Computed values

According to r2SCAN+D4, MgCdZnO3 (magnesium cadmium zinc oxide) [P-3m1, no. 164] (-2% uniaxial deformation along [0001]) has an ε(0) of 16.2.